When a missing O atom near the interface of Al₂O₃ on In₀.₅Ga₀.₅As(001) terminated by cations (0.1 Å into the In₀.₅Ga₀.₅As from interface 1, its upper cation-terminated (001) face against Al₂O₃) is calculated with r²SCAN (remark: one site in one model; one charge is only metastable; the same calculation in HSE06 missed its lab check), the trap energy ET − EV for the +2/0 transition, with respect to the In₀.₅Ga₀.₅As valence band is -0.49 eV, the trap energy ET − EV for the 0/-1 transition, with respect to the In₀.₅Ga₀.₅As valence band is 2.59 eV, the trap energy ET − EV for the 0/-2 transition, with respect to the In₀.₅Ga₀.₅As valence band is 1.76 eV and the trap energy ET − EV for the -1/-2 transition, with respect to the In₀.₅Ga₀.₅As valence band is 0.94 eV.
We ran optB88-vdW on rev-vdW-DF2 geometries on an ordered monolayer of the carboxylic acid C13H23F3O2 (R-COOH → RCOO* + ½ H2, R = 12,12,12-trifluorododecyl) on bare Cu(100) substrate (3.94 molecules per square nanometre, with 1 in the computational cell) (remark: not checked against measurements) and found that its SAM formation energy per molecule vs the unfunctionalized surface and gas-phase precursor (negative if exothermic) is -2.45 eV.
When the reaction N2H4* → 2 NH2* on Ru(10-15) precovered with 8.9 O per nm² (1.35 nm² cell) is calculated with r²SCAN+rVV10//rev-vdW-DF2 (remark: not checked against measurements; the layer rearranges into a higher form than its reference, and a lower one may exist; the search may have missed a lower arrangement of the layer), the reaction energy for separately adsorbed reactants and products is -0.79 eV.
We ran rev-vdW-DF2 on SiH₃Cl* → SiH₂Cl* + H*, Ni/Si-terminated NiSi(111), 1.9 Me-amd nm⁻² precoverage (1.54 nm² cell, Me-amd: N,N'-dimethylacetamidinate) (remark: this method missed its lab check on clean surfaces' barriers; the layer rearranges into a higher form than its reference, and a lower one may exist; the search may have missed a lower arrangement of the layer; the barrier may be too low, as DFT didn't follow the whole path; getting through the layer probably has a higher barrier; the clean surface's cell may differ in width; the clean surface's value is doubtful; it binds differently on the clean surface) and found that its ΔΔE_TS (covered − clean, each vs. gas phase) is -0.17 eV.
We ran HSE06 on the point defect Niᵢ in tetragonal ordered Ga₀.₅Al₀.₅Sb in P4̄m2 (chemically ordered alloy) (remark: a lower state may be missing; spin-orbit coupling matters here, and is left out; less sure for a partly filled d or f shell; this method missed its lab check) and found that its donor level (+/0) above Ev is 0.29 eV and its donor ionization energy (+/0) is 0.80 eV.
When the surface reaction IrH(PF₃)₄_ads → Ir(PF₃)₄_ads + H_ads on Ir(111) with 1.9 × 10¹⁴ cm⁻² of preadsorbed PF₃ (simulation cell of 1.61 nm² in the surface plane) is calculated with optB88-vdW//rev-vdW-DF2 (remark: the same calculation in rev-vdW-DF2 missed its lab check on clean surfaces' barriers; any barrier to entering the layer is left out; no saddle, as the path falls straight to the products; further bonds break past the saddle), the top of the proposed energy profile, with the gas-phase reactant as the zero of energy is -0.84 eV.
We ran r²SCAN+rVV10 on the etch step (*Ge)(*Si)SiF2 + F(g) → (*Ge)SiF3 + *Si• (F• breaking the Si-Si back bond; once the site has reacted with 1 F2; Ge in place of one of the site's Si neighbours) on Si(100)-(2×1), with one F on each dimer atom (1.18 nm² cell) (remark: not checked against measurements; the path was followed in a higher electronic state) and found that its reaction energy relative to the separated reactants is -4.10 eV.
We ran r²SCAN+rVV10 on a polar orthorhombic ZrO₂(111) thin film (space group Pca2_1) with gold (111) top and bottom electrodes shorted together (film 6 cation planes thick, fcc Au electrodes strained to fit it, ideal sharp interfaces, uniformly polarized single domain, P referenced to the cubic fluorite structure, first plane at the interface the polarization points away from) (remark: not checked against measurements; the electrode is strained by up to 6.8%; an electrode reconstructed) and found that its polar cation–anion off-centring along the film normal in cation layer 1 is 0.13 Å, its polar cation–anion off-centring along the film normal in cation layer 2 is 0.15 Å, its polar cation–anion off-centring along the film normal in cation layer 3 is 0.15 Å, its polar cation–anion off-centring along the film normal in cation layer 4 is 0.15 Å, its polar cation–anion off-centring along the film normal in cation layer 5 is 0.15 Å and its polar cation–anion off-centring along the film normal in cation layer 6 is 0.19 Å.
When the band of the Si-O stretch of OH bonded to Hf and Si (one mode per cell) at the reacting site before the step O-H* + O-HfI3* → (O)2HfI2* + HI (earlier: HfI4 binds at O-H and loses I as HI) on amorphous SiO2 with 4.1 OH per nm² (1.5 nm² cell) is calculated with PBEsol (remark: not checked against measurements; one small patch, and a learned potential made the glass), the out-of-plane IR intensity per cell is 20 km/mol.
We ran PBEsol on C substituting for Si at the coincidence interface of C54 TiSi2(001) with N-terminated TiN(111) (one solute atom per 1.38 nm², matched at 7:19 surface cells, rotated by 4.2°, TiN strained by -3.1% and -3.6%, with a the shortest axis and c the longest) (remark: not checked against measurements; an idealized interface, with no sites tried inside the TiN; the solute relaxes over 1 Å off that site) and found that its segregation energy from its most stable form, off the lattice sites beside an empty Si site, in bulk TiSi2 (negative if bound) (most stable site) is -2.58 eV.
We ran binary-encounter-Bethe (BEB) theory on Hartree-Fock orbitals with an ωB97M-V threshold on gaseous Mn(SiH3)(CO)5 (name: pentacarbonyl(silyl)manganese) (remark: not checked against measurements; its ionization threshold is unsure) and found that its total electron impact ionisation cross-section at 10 eV is 0.247 Å², its total electron impact ionisation cross-section at 12 eV is 0.849 Å², its total electron impact ionisation cross-section at 15 eV is 2.13 Å², its total electron impact ionisation cross-section at 20 eV is 4.80 Å², its total electron impact ionisation cross-section at 30 eV is 11.0 Å² and its total electron impact ionisation cross-section at 50 eV is 17.0 Å².
We ran ωB97X-D3(BJ) on the product complex of the gas-phase abstraction Ir(Me-amd)(CO)2 + O → Ir(CH3NC(CH2)NCH3)(CO)2 + OH (triplet; Me-amd: N,N'-dimethylacetamidinate) and found that its S_rel (298 K, 1 bar, separated reactants as zero) is -128.0 J/(mol K), its length of the additional Ir-O bond between the two reactants is 2.12 Å, its Mayer bond index of the additional Ir–O bond joining the two reactants is 0.72, its overall charge on the first reactant's atoms by Hirshfeld (stockholder) partitioning is 0.40 e and its total spin population on the atoms of the first reactant is 1.76.
When a nearest-neighbor Zr_Hf–Cuᵢ pair in baddeleyite-type HfO₂ (q = -1) is calculated with r²SCAN (remark: such values missed their lab check), the initial-state O 1s core-level shift ΔEB with respect to the perfect crystal for the atom at 3.1 Å from the defect centre is -0.30 eV, the initial-state O 1s core-level shift ΔEB with respect to the perfect crystal for the atom at 3.2 Å from the defect centre is 0.44 eV, the mean initial-state O 1s binding energy shift of 2 atoms at 3.4 Å from the defect centre, relative to the pristine crystal is -0.28 eV, the initial-state O 1s core-level shift ΔEB with respect to the perfect crystal for the atom at 3.5 Å from the defect centre is -0.14 eV and the initial-state O 1s core-level shift ΔEB with respect to the perfect crystal for the atom at 4.6 Å from the defect centre is -0.41 eV.
When MoO₂Br₂ on Si-terminated Mo₃Si(110) with 17.7 preadsorbed Si atoms per nm² (simulation cell of 1.35 nm² in the surface plane) is calculated with rev-vdW-DF2 (remark: this method missed its lab check on clean surfaces; the surface itself rearranges; an adsorbed state may be short-lived; it may split as it lands; the search may have missed a lower arrangement of the layer), the change in adsorbate binding energy from the clean surface (positive = weakened, negative = strengthened) is 1.09 eV.
We ran PBEsol on the band of the torsion of CH3 bonded to C (mixed with the skeletal bend at N bonded to two C and Hf; skeletal bend at Hf bonded to three N and O; one mode per cell) at the reacting site after the step O-H* + Hf(NEtMe)4 → O-Hf(NEtMe)3* + HNEtMe on OH/H-terminated Ge(100)-(2×1) (one of each per dimer, all OH on the same side of the dimer row) (lateral cell size 1.3 nm²) (remark: not checked against measurements; the product may have lower forms) and found that its out-of-plane IR intensity per cell is 7.9 km/mol.
We ran HSE06 on copper interstitial close to the SiO₂/Si₃N₄ interface (0.5 Å into the amorphous SiO2 from interface 2, bonded to 2 N + 2 O at charge +2, bonded to 1 N + 1 O + 2 Si at charge -1) (remark: one site in one model) and found that its total spin moment in charge state +2 is 1 Bohr magnetons, its shortest interatomic distance from the Cu atom to a bonded neighbour, N, charge state +2 is 1.944 Å, its IAO-based partial atomic charge on Cu at total charge +2 is 1.23 e and its largest Hirshfeld atomic magnetic moment, on Cu, in charge state +2 is 0.62 Bohr magnetons.